Simulation summary

Hf<sub>4</sub>NbMoC<sub>6</sub> (space group C2/m, no. 12)
functional: LDA
remark: doubtful: it includes the strain energy of another functional's geometry
ΔE<sub>f</sub>: -0.8 eV/atom

C<sub>4</sub>F<sub>12</sub>P<sub>2</sub> (space group P-1, no. 2)
functional: r2SCAN+D4
remark: doubtful: it includes the strain energy of another functional's geometry
ΔE<sub>f</sub>: -1.5 eV/atom

BaAg<sub>2</sub>VS<sub>4</sub> (space group I222, no. 23)
functional: PBEsol
ΔE<sub>f</sub>: -0.9 eV/atom

Ce<sub>3</sub>SnO<sub>8</sub> (space group Pm-3m, no. 221)
functional: HSE06
ΔE<sub>f</sub>: -3.0 eV/atom

HfTe<sub>2</sub>Se (space group P2<sub>1</sub>/m, no. 11)
functional: HSE06+D3(BJ)
ΔE<sub>f</sub>: -0.9 eV/atom

AuGaTe2 (space group P1)
functional: r2SCAN
remark: doubtful: it relaxed to a cell whose proportions differ from the given one's by over 8%
ΔE<sub>f</sub>: -0.2 eV/atom

Cu<sub>3</sub>Te<sub>2</sub> (space group R32, no. 155)
functional: MS-B86bl
ΔE<sub>f</sub>: 0.0 eV/atom

LaFeNiSi2 (space group I-4m2)
functional: r2SCAN
ΔE<sub>f</sub>: -0.6 eV/atom